{"formula": "Hg2STe", "sg": "No. 123", "case": "on the lattice of Eu2STe", "xc": "PBE", "remark": "without LO-TO splitting", "highest phonon wavenumber at q = 0 (without LO–TO splitting) [cm-1]": 104}